1. Si in fcc Cu (at the Σ7 (321)[-111] STGB), solute concentration per unit boundary area: 1.05 nm⁻²: PBEsol (remark: the same calculation in r2SCAN missed its lab check) energy change on moving the solute from its most stable bulk Cu site to the most stable segregation site (negative if bound) -0.39 eV